According to r²SCAN, monoclinic Be10Mn4YbAs10 (C2/m) has an energy of formation of -0.35 eV/atom.

According to r2SCAN+rVV10, monoclinic Al4Zn3BeSb4Te4 (Pm) has an energy of formation of -0.36 eV/atom.